Computed values

formula  case  functional  remark  log10 of the forward prefactor in s⁻¹ at 400 °C, with the adsorbed state as the initial state  log10 of the first-order rate constant for reaction of the adsorbed species, in s⁻¹, at 400 °C
amorphous Al2O3 with 7.2 OH per nm²  reaction [C4H4N]* + MoCl5 → Cl* + [C4H4N]MoCl4 at a full inhibitor layer of pyrrole (bound by pyrrole + OH* → C4H4N* + H2O; 2.7 per nm²), 1.11 nm² cell, gas at 10 Pa  transition-state theory on r2SCAN+rVV10  not checked against measurements; from a constrained structure, not a true saddle; one patch of a glass that a learned potential made; the slab has a lower form; with estimated vibrations  13.2  -0.3